Simulation summary

According to HSE06, a neutral copper vacancy in CuHf4Rh (space group P4/mmm) (supercell of 24 atoms) has a near-Fermi-level density of states (DOS, window half-width ≈ 0.4 eV) of 0.538 states/eV per atom.

According to LDA, a neutral magnesium vacancy in CuMgSi (space group P31m) (supercell of 27 atoms) has a near-Fermi-level density of states (DOS, window half-width ≈ 0.4 eV) of 0.395 states/eV per atom.

According to HSEsol, CoHfNi4 (space group F-43m) has a near-Fermi-level density of states (DOS, window half-width ≈ 0.4 eV) of 0.372 states/eV per atom, a spin polarization around the Fermi energy of -27.11 % and a maximum site-projected spin moment of 1.898 μ_B.

At the PBEsol+D3(BJ)-ATM level, NpPt3 (space group P6_3/mmc) shows a near-Fermi-level density of states (DOS, window half-width ≈ 0.4 eV) of 1.958 states/eV per atom, a spin polarization around the Fermi energy of 92.39 % and a maximum site-projected spin moment of 2.962 μ_B.

According to HSE06, a selenium-for-sulfur substitution in S2Te3Y6Zn (space group C2/m) (1 out of 6) has a near-Fermi-level density of states (DOS, window half-width ≈ 0.4 eV) of 0.329 states/eV per atom.

According to r²SCAN+SOC, Al2Mo5Ti (space group P-4m2) has a near-Fermi-level density of states (DOS, window half-width ≈ 0.4 eV) of 0.588 states/eV per atom.

According to r²SCAN, a lead-for-aluminum substitution in AlCTi2 MAX phase (25% Pb-doped) has a near-Fermi-level density of states (DOS, window half-width ≈ 0.4 eV) of 0.374 states/eV per atom.

According to r²SCAN, the neutral palladium self-interstitial in LaPd12Y3 (space group P4/mmm) (supercell of 32 atoms) has a near-Fermi-level density of states (DOS, window half-width ≈ 0.4 eV) of 0.374 states/eV per atom.

According to r²SCAN, an indium-for-aluminum substitution (site 2 of 4) in Al4C6HfZr2 (space group R3m) (1 out of 16) has a near-Fermi-level density of states (DOS, window half-width ≈ 0.4 eV) of 0.132 states/eV per atom.

According to PBEsol, Ca2LaRh (space group Cmcm) has a near-Fermi-level density of states (DOS, window half-width ≈ 0.4 eV) of 0.761 states/eV per atom.

According to PBEsol, S substituting for P in YFe2GeP (space group I4mm) (1 in 5) has a near-Fermi-level density of states (DOS, window half-width ≈ 0.4 eV) of 0.642 states/eV per atom.

At the HSE06 level, a neutral titanium vacancy (site 4 of 4) in Se5Ti3 (space group P-1) (supercell of 32 atoms) shows a near-Fermi-level density of states (DOS, window half-width ≈ 0.4 eV) of 0.294 states/eV per atom.

According to r²SCAN+SOC, Hf3Ti2W3C4 (space group P3m1) has a near-Fermi-level density of states (DOS, window half-width ≈ 0.4 eV) of 0.716 states/eV per atom.

At the HSE06 level, PdPtTi (space group Pnma) shows a near-Fermi-level density of states (DOS, window half-width ≈ 0.4 eV) of 0.420 states/eV per atom.

At the GFN1-xTB (tight binding) level, an indium-for-germanium substitution (site 1 of 6) in Ge15Sn (space group P-42m) (3.33% In-doped) shows a near-Fermi-level density of states (DOS, window half-width ≈ 0.4 eV) of 0.127 states/eV per atom.

At the optB88-vdW level, CuInPd4 (space group C2/m) shows a near-Fermi-level density of states (DOS, window half-width ≈ 0.4 eV) of 0.516 states/eV per atom.

At the v2-sregTM level, Al6Co3Ni2Rh (space group Fmmm) shows a near-Fermi-level density of states (DOS, window half-width ≈ 0.4 eV) of 0.359 states/eV per atom, a spin polarization around the Fermi energy of 9.88 % and a maximum site-projected spin moment of 0.931 μ_B.

According to PBEsol, a thallium-for-aluminum substitution in AlAu (space group Pnma) (12.5% Tl-doped) has a near-Fermi-level density of states (DOS, window half-width ≈ 0.4 eV) of 0.233 states/eV per atom.

At the rVV10 level, a neutral Mo interstitial in Ta3MoS7Se (space group R3m) (36-atom cell) (remark: doubtful: the cells may differ in a second way, such as a distortion that only some of them made, so their differences needn't come from the stated change) shows a near-Fermi-level density of states (DOS, window half-width ≈ 0.4 eV) of 0.595 states/eV per atom.

According to PBEsol, a tin-for-iridium substitution in A15 Cr3Ir (1 out of 8) has a near-Fermi-level density of states (DOS, window half-width ≈ 0.4 eV) of 1.267 states/eV per atom.

According to PBEsol, a lead-for-indium substitution (site 3 of 5) in Ca3In12Sn (space group P4/mmm) (1 out of 24) has a near-Fermi-level density of states (DOS, window half-width ≈ 0.4 eV) of 0.487 states/eV per atom.

According to r²SCAN, AuMg2 (space group Pnma) has a near-Fermi-level density of states (DOS, window half-width ≈ 0.4 eV) of 0.314 states/eV per atom.

At the HSE06 level, neutral xenon at an interstitial site in As2Cu2LaSr (space group P-3m1) (supercell of 24 atoms) shows a near-Fermi-level density of states (DOS, window half-width ≈ 0.4 eV) of 0.294 states/eV per atom.

At the optB88-vdW level, an iodine-for-selenium substitution in Ba4BiSe2 (space group I4_1/amd) (1 out of 8) shows a near-Fermi-level density of states (DOS, window half-width ≈ 0.4 eV) of 0.704 states/eV per atom.

According to MS1, rock-salt indium monotelluride has a near-Fermi-level density of states (DOS, window half-width ≈ 0.4 eV) of 0.432 states/eV per atom.

According to r²SCAN+D3(BJ), a neutral Ga vacancy (site 2 of 3) in Sc2RhGa8 (space group Cmmm) (33-atom cell) has a near-Fermi-level density of states (DOS, window half-width ≈ 0.4 eV) of 0.318 states/eV per atom.

According to r²SCAN, a neutral niobium vacancy in Nb3W5 (space group Im-3m) (supercell of 32 atoms) has a near-Fermi-level density of states (DOS, window half-width ≈ 0.4 eV) of 0.615 states/eV per atom.

At the LDA level, an aluminum-for-silicon substitution (next to 6 Ni and 2 Si) in GeNi4Si3 (space group Cmc2_1) (8.33% Al-doped) shows a near-Fermi-level density of states (DOS, window half-width ≈ 0.4 eV) of 0.279 states/eV per atom.

According to rev-vdW-DF2, a neutral niobium-on-arsenic antisite defect in AsCNbTi (space group P-3m1) (supercell of 32 atoms) has a near-Fermi-level density of states (DOS, window half-width ≈ 0.4 eV) of 0.389 states/eV per atom.

According to MS-B86bl, a manganese-for-niobium substitution in Al3NbPd2 (space group P4/mmm) (1 out of 4) has a near-Fermi-level density of states (DOS, window half-width ≈ 0.4 eV) of 0.378 states/eV per atom, a spin polarization around the Fermi energy of -2.16 %, a net μ_spin per cell of 3.117 μ_B and a maximum site-projected spin moment of 3.404 μ_B.

At the PBEsol level, HfN5TiZr3 (space group I4mm) shows a near-Fermi-level density of states (DOS, window half-width ≈ 0.4 eV) of 0.360 states/eV per atom.

At the HSE06 level, a neutral Ga vacancy (12-fold site) in AgGa4Al3 (space group P-1) (32-atom cell) shows a near-Fermi-level density of states (DOS, window half-width ≈ 0.4 eV) of 0.344 states/eV per atom.